DFT results

## R-3m B(10-11) on Fm-3m SrO(100)
r²SCAN+rVV10 results
work of separation: 1.77 J/m^2
shortest interatomic distance across the interface: 1.46 Å
interface dipole potential: 4.63 eV